InGaPAs (P-4m2) (-3.6% biaxial strain in the (110) plane, other dimensions held) was studied in TASK, where its theoretical E_gap equals 1.70 eV.
CaGeMnO₄ (Pnma, No. 62) was studied in PBE+U, where its atomic volume equals 13.9 Å3/atom.
GaIn₂O₆Sc (P6̄m2, No. 187) was studied in r2SCAN, where its bulk modulus K equals 183 GPa.
N₄Sn₃ (P31c, No. 159) was studied in PBEsol, where its atomic volume equals 16.9 Å3/atom.